Calculated properties

According to rev-vdW-DF2//r²SCAN+rVV10, the removal of one surface atom as CF4(g) on H-passivated 4H-SiC(000-1), one H per surface C, after H→F exchange of 6.1 atoms per nm² (A = 0.98 nm² per surface cell) (remark: not checked against measurements; a rebuilt layer, which a real surface needn't reach; an upper bound; on the hexagonally stacked one of this polytype's two terraces) has a minimum removal energy over the sites sampled, any ligands coming from the surface of 13.85 eV.

At the r²SCAN+rVV10 level, the removal of one surface atom as RhBr(g) on Rh(111) + 8.0 Br/nm² (adsorbed on the bare surface) (A = 0.75 nm² per surface cell) (remark: not checked against measurements; an upper bound; r2SCAN+rVV10's magnetism here may be an artefact) shows a minimum removal energy over the sites sampled, any ligands coming from the surface of 5.26 eV.

At the RPBE//r²SCAN+rVV10 level, the removal of one surface atom as SrF2(g) on rearranged form of hydroxylated tetragonal SrTiO3(001), SrO-ended, with OH that bridge two Sr and lattice OH, after adsorbing 3.3 HF per nm² (1.21 nm² cell) (remark: not checked against measurements; an upper bound) shows a minimum removal energy over the sites sampled, any ligands coming from the surface of 2.87 eV.

According to rev-vdW-DF2//r²SCAN+rVV10, the removal of one surface atom as GaBr3(g) on GaN(0001) with 75% of the surface Ga atoms terminated by NH2 and 25% by NH3, after replacement of 2.9 NH2/nm² with Br (A = 1.05 nm² per surface cell) (remark: not checked against measurements; a rebuilt layer, which a real surface needn't reach; an upper bound; the polar slab has an unscreened field) has a minimum removal energy over the sites sampled, any ligands coming from the surface of 5.45 eV.